Computed values

Within GGA-PBEsol, Cu substituting for Ga in La4Ga2Al (R-3m) (1 in 8) is found to have a ΔE_sub of 0.98 eV.